Computed values

compound & experimental value & theory & remark & result \\
\hline
ScGa2 on AlN(10-10) & - & r²SCAN & - & interface energy 1.46 J/m² \\
film of tetragonal AgAlSe$_2$ (101) on tetragonal AgInS$_2$ (101) & - & r²SCAN+rVV10 with HSE06 band edges & not checked against measurements & valence offset (film less substrate) 0.05 eV; conduction offset (film less substrate) 0.91 eV \\
YAu/Cd$_2$SeTe (001) Schottky junction & - & r²SCAN with HSE06 band edges & this method failed its lab check & electron barrier -0.33 eV; hole barrier 1.43 eV \\
bilayer Zr5As2Te4 & - & r²SCAN+rVV10 & - & normal stiffness 44.0 GPa/nm; shear stiffness 16.8 GPa/nm; gap between the layers' outermost nuclei 3.264 Å \\
hexagonal AlB$_2$ (0001)/monoclinic Te$_2$O$_5$ (001) interface & - & r²SCAN+rVV10 with HSE06 band edges & this method failed a lab check: a barrier's change between two metals on one substrate & electron barrier 0.32 eV; hole barrier 3.01 eV \\
crystalline Ag$_3$Ru/a-Al$_2$O$_3$, with 2 O/nm² at the interface & - & r²SCAN & a learned potential made the glass; this method failed its lab check & effective work function 5.439 eV \\
Bi/GaSb (001) Schottky junction & Bi on GaSb: Schottky barrier for electrons = 0.2 eV (300 K, n-type, highest reported value) & r²SCAN with HSE06 band edges & this method failed a lab check: a barrier's change between two contacts on one III–V crystal; this method failed a lab check: a barrier's change between two nitrides or other such compounds on Si or Ge & electron barrier 0.36 eV; hole barrier 0.18 eV \\
crystalline TaVN$_2$/a-Al$_2$O$_3$ & - & r²SCAN & a learned potential made the glass & work function of the parted electrode 2.992 eV; unrelaxed work of separation 1.672 J/m² \\